Simulation summary

Formula, Symmetry, Method, Result
rhombohedral La2NiMnO6, R-3, "r2SCAN+U, averaged at 300 K", direction-averaged hole mass 0.93 m_e
CsCuZn2Se3, Ama2, "a calculation of effective masses (r2SCAN on HSE06's structure, without spin-orbit coupling)", direction-averaged hole mass 0.50 m_e; minimum eigenvalue of the hole effective-mass tensor 0.18 m_e; hole effective mass in the heaviest direction 12.72 m_e; DOS effective mass md* for holes 1.57 m_e; separation ΔE between the top valence band and the next lower band at the hole band edge 0.45 eV; minimum VB1–VB2 splitting over states near the VBM 0.36 eV
KCrBr3, Pnma, "a calculation of effective masses (r2SCAN on HSE06's structure, without spin-orbit coupling)", direction-averaged hole mass 4.35 m_e; minimum eigenvalue of the hole effective-mass tensor 3.44 m_e; hole effective mass in the heaviest direction 5.28 m_e; DOS effective mass md* for holes 4.39 m_e; separation ΔE between the top valence band and the next lower band at the hole band edge 0.17 eV; minimum VB1–VB2 splitting over states near the VBM 0.00 eV
K2CuAuCl6, P21/c, "r2SCAN, averaged at 300 K", direction-averaged hole mass 0.83 m_e